DFT-r2SCAN predicts that Ge on Si's site next to interstitial H in β-Si3N4 (P63/m) (charge +1) (remark: such values missed their lab check) has a defect-induced change in the 1s binding energy of one nitrogen atom 3.3 Å from the center of the defect (initial-state model, relative to the perfect crystal) of 0.66 eV and a defect-induced change in the 1s binding energy of one nitrogen atom 3.7 Å from the center of the defect (initial-state model, relative to the perfect crystal) of 0.57 eV.